DFT results

TiSi2C3 (P3m1), -2.25% biaxial strain in the (0001) plane, other dimensions held; HSE06 hybrid DFT; calculated smallest direct gap: 1.798 eV